monoclinic Pt$_{2}$Pd$_{2}$Co$_{3}$Ni (C2/m)
functional: PET-OMat-S (machine-learned potential)
E$_{f}$: -0.03 eV atom⁻¹

LaN (P63/mmc)
functional: RPA@r2SCAN
E$_{f}$: -1.03 eV atom⁻¹
measured: LaN (rock-salt, Fm-3m): formation enthalpy = -303.34 kJ/mol (298 K)

cubic cadmium polonide (F-43m)
functional: OFR2
E$_{f}$: -0.28 eV atom⁻¹

tetragonal KNa$_{3}$Pt$_{2}$H$_{4}$ (P-4m2)
functional: PBEsol
E$_{f}$: -0.23 eV atom⁻¹

trigonal HfMo$_{3}$C$_{2}$N$_{2}$ (P3m1)
functional: PBEsol
E$_{f}$: -0.45 eV atom⁻¹

orthorhombic Ta$_{2}$NbAsB$_{2}$ (Amm2)
functional: r2SCAN
E$_{f}$: -0.08 eV atom⁻¹

In4Al2NAs5 (Pm)
functional: MACE-MPA-0 (machine-learned potential)
E$_{f}$: -0.20 eV atom⁻¹

orthorhombic Zn$_{4}$SeTe$_{3}$ (Pmm2)
functional: HSE06
E$_{f}$: -0.66 eV atom⁻¹

MoWS2Se2 (Cm)
functional: rVV10
E$_{f}$: -0.73 eV atom⁻¹

tetragonal GaAl$_{4}$N$_{2}$P$_{3}$ (I-4m2)
functional: PBEsol
E$_{f}$: -0.65 eV atom⁻¹

hexagonal BaPdGa (P-6m2)
functional: SevenNet-l3i5 (machine-learned potential)
E$_{f}$: -0.63 eV atom⁻¹

monoclinic LiCdAlTe$_{3}$ (Cm)
functional: WC
E$_{f}$: -0.55 eV atom⁻¹

rhombohedral InGa$_{5}$ScSb$_{7}$ (R3m)
functional: optB86b-vdW
remark: doubtful: it includes the strain energy of another functional's geometry
E$_{f}$: -0.12 eV atom⁻¹

tetragonal LiAlSnS$_{4}$ (I-4)
functional: r2SCAN
E$_{f}$: -1.04 eV atom⁻¹

Al4O4I3Br (Cm)
functional: HSE06+D3(BJ)
E$_{f}$: -2.11 eV atom⁻¹

orthorhombic B$_{2}$PSb (Pmc2$_{1}$)
functional: PBEsol
E$_{f}$: 0.05 eV atom⁻¹

rhombohedral NaBiTe$_{2}$ (R-3m)
functional: r2SCAN
E$_{f}$: -0.65 eV atom⁻¹

Li3SbS3Te (R3m)
functional: HSE06
remark: doubtful: it includes the strain energy of another functional's geometry
E$_{f}$: -0.82 eV atom⁻¹

trigonal LaScNi$_{2}$Sn$_{2}$ (P-3m1)
functional: MACE-MPA-0 (machine-learned potential)
E$_{f}$: -0.68 eV atom⁻¹

monoclinic MgPb$_{2}$HgTe$_{4}$ (P2/m)
functional: vdW-DF3-opt1
remark: doubtful: it includes the strain energy of another functional's geometry
E$_{f}$: -0.38 eV atom⁻¹

tetragonal Pb$_{2}$TiNbO$_{6}$ (P4/mmm)
functional: mBEEF
E$_{f}$: -2.31 eV atom⁻¹

SnZn4Se2Te3 (R3m)
functional: PET-OMAD-S (machine-learned potential)
E$_{f}$: -0.28 eV atom⁻¹

B2 AuMg
functional: r2SCAN
E$_{f}$: -0.61 eV atom⁻¹

trigonal KInRuH$_{6}$ (P312)
functional: HSE06
E$_{f}$: -0.21 eV atom⁻¹

In2Al2NP3 (Amm2)
functional: rSCAN
remark: doubtful: it includes the strain energy of another functional's geometry
E$_{f}$: -0.48 eV atom⁻¹

monoclinic CoCuAl$_{5}$ (Cm)
functional: HSE06
remark: doubtful: it includes the strain energy of another functional's geometry
E$_{f}$: -0.05 eV atom⁻¹

tetragonal Nb$_{2}$TiAu$_{2}$ (I4/mmm)
functional: LAK
E$_{f}$: -0.10 eV atom⁻¹

orthorhombic HfTaW$_{2}$Si$_{2}$ (Fmm2)
functional: OFR2
E$_{f}$: -0.36 eV atom⁻¹

La2Rh4NiPtB2 (I4/mmm)
functional: r2SCAN-L
E$_{f}$: -0.68 eV atom⁻¹

La2In2SiGe3 (P3m1)
functional: r2SCAN
E$_{f}$: -0.55 eV atom⁻¹

tetragonal MgAg$_{2}$SnTe$_{4}$ (I-4)
functional: r2SCAN
E$_{f}$: -0.39 eV atom⁻¹

trigonal GeSiCSn (P3m1)
functional: PBEsol
E$_{f}$: 0.38 eV atom⁻¹